DFT results

At the DFT-PBEsol level, AlZnBa2 (No. 160) shows a density of states within about 0.2 eV of the Fermi level of 1.161 states/eV per atom, a mean Fermi velocity of 2.331 10⁵ m/s, a shear modulus (Hill average) of 5.74 GPa, a Young's modulus (Hill average) of 15.18 GPa, an elastic constant C11 of 31.23 GPa and an elastic constant C12 of 9.68 GPa. At the SCAN0 level, BaMgO2 (P4/nmm) (at 12 GPa) shows a calculated band gap of 5.28 eV. At the DFT-PBEsol level, Ir3Co5Nb4 (No. 10) shows a volume of 13.6 Å³/atom. According to DFT (LDA), Pd3Hf2Mg (No. 123) has a density of states within about 0.2 eV of the Fermi level of 0.713 states/eV per atom. At the DFT-PBEsol level, Ir3Cr (No. 221) (-1.5% biaxial strain in the (110) plane) shows a volume of 13.2 Å³/atom. At the DFT (LDA) level, AuRbF6 (No. 166) (remark: doubtful) shows a mean electron mass of 2.89 m_e. At the hybrid DFT (HSE06) level, CmNi2 (No. 227) shows a volume of 15.4 Å³/atom. According to DFT (r2SCAN), AgPtCa6 (No. 38) has a lowest optical phonon at the zone centre (negative if imaginary) of 56.80 cm⁻¹.